DFT results

We ran a collision-limit estimate on ωB97M(2)//PBE0-D3(BJ) on the gas-phase reaction GeH2(PMe3) → GeH2 + PMe3 (remark: not checked against measurements) and found that its log10 of an upper bound on the high-pressure rate constant in s⁻¹ (200 °C) is 1.4, its log10 of an upper bound on the high-pressure rate constant in s⁻¹ (300 °C) is 4.1 and its log10 of an upper bound on the high-pressure rate constant in s⁻¹ (400 °C) is 6.0.
We ran DFT-HSE06 on a substitutional N impurity at the O site (N_O) in zincite (ZnO) (charge +2, spin 1/2, about Cs symmetry) (remark: this charge is never the stable one) and found that its net spin on all the N atoms is 0.51 electrons, its net spin on all the O atoms is 0.41 electrons and its net spin on all the Zn atoms is 0.08 electrons.
We ran r2SCAN+rVV10 on the (10-10)-plane 180° domain wall of wz-GaP (the zigzag inversion boundary IDB*) (remark: not checked against measurements) and found that its wall energy is 265.2 mJ/m², its barrier for the whole wall to move one step is 528.1 mJ/m², its field that removes the barrier for the whole wall to move at 0 K is 36 MV/cm and its change in polarization across the wall is 189.3 μC/cm².
When scandium platinum phosphide (ScPtP) (Pnma) (r2SCAN structure, axes b < a < c) is calculated with r2SCAN + SOC + Boltzmann transport with a constant mean free path (remark: not checked against measurements; its Fermi surface is small, so slight doping could change this greatly), the transverse orbital magnetoresistance Δρ/ρ (averaged over three axes, with field times mean free path at 100 T nm) is 5.4 %, the transverse orbital magnetoresistance Δρ/ρ (averaged over three axes, with field times mean free path at 1000 T nm) is 220 %, the longitudinal orbital magnetoresistance Δρ/ρ (averaged over three axes, with field times mean free path at 100 T nm) is 1.1 % and the longitudinal orbital magnetoresistance Δρ/ρ (averaged over three axes, with field times mean free path at 1000 T nm) is 20 %.
We ran LC-ωPBE-D3(BJ)/SMD//B3LYP-D4 on Ge-Ge bond cleavage by HCl in the germanium cluster model Ge(GeH3)(OH)2-GeH3 in water (3 further explicit waters, etchant at 1 mol/L, its parts already together, an alternative to the lowest path found, direct path with no adduct) (remark: this method missed its lab check; ωB97M-V's barriers for Ge and SiGe are far above those from measured etch rates) and found that its Gibbs energy barrier at 25 °C (largest rise from the reactants or any minimum reached first) is 144.7 kJ/mol.
When the reaction Ti(NH)I2* → TiNI2* + H* on N/Ti-terminated TiN(100) is calculated with RPBE//rev-vdW-DF2 (remark: this method puts whole depositions too far uphill), the reaction energy (each species adsorbed separately) is 0.70 eV.
We ran optB88-vdW//rev-vdW-DF2 on the reaction AlH2(N(CH3)3)* → AlH2* + N(CH3)3* on Al-terminated Al3Ti(110) (remark: the same calculation in rev-vdW-DF2 missed its lab check) and found that its activation barrier from the adsorbed reactant is 0.55 eV.
We ran r2SCAN ΔSCF on r2SCAN+rVV10 geometries on a surface O atom (bonded to H and 2 Zn; accepting an H bond from O; 1.8 Å below the surface's top heavy atom; one of 2 alike) of amorphous InGaZnO4 with 6.9 OH groups/nm² (remark: its lab check passed, but had no case like this; one small patch, and a learned potential made the glass; the surface is metastable, as it has a lower form) and found that its core-level O 1s binding energy (from the vacuum level, calibrated to one measured line) is 536.45 eV, its core-level O 1s binding-energy shift (relative to the substrate's own line) is 1.90 eV, its initial-state part of the O 1s shift (relative to the substrate's own line) is 0.66 eV and its final-state (screening) part of the O 1s shift (relative to the substrate's own line) is 1.24 eV.
When aluminum atoms randomly occupying titanium lattice sites in intermetallic Ti3Al (P6_3/mmc) (6.2 per 100 lattice sites, or 8% of the Ti sites) is calculated with LDA on PBEsol geometries, the density of states at the Fermi level is 0.75 states/(eV atom).
When one Zn atom filling a monovacancy 2.4 Å beneath the Al(111) surface is calculated with RPBE on rescaled rev-vdW-DF2 geometries (remark: the same calculation in rev-vdW-DF2 missed its lab check on pure metals), the substitution energy (Zn taken from solid Zn, Al returned to solid Al) is 0.10 eV and the segregation energy (from the like site 4.7 Å deep, negative if this site is favored) is -0.01 eV.
We ran DFT-PBEsol on an individual In atom on an uncovered AlN(10-10) substrate (unreacted with the surface) (remark: the same calculation in r2SCAN+rVV10 missed its lab check) and found that its binding energy against the free atom (positive if bound) is 2.05 eV.
When H3PO4 attack on SiF3-OB(OH)3⁻, a cluster representing borosilicate glass, with Si–O bond breaking in aqueous medium (3 further explicit waters, etchant at 1 mol/L, associative path) is calculated with B3LYP-D4/C-PCM (remark: this method missed its lab check), the Gibbs energy rise at 25 °C (between the two points that set ωB97M-V's barrier) is 19.3 kJ/mol.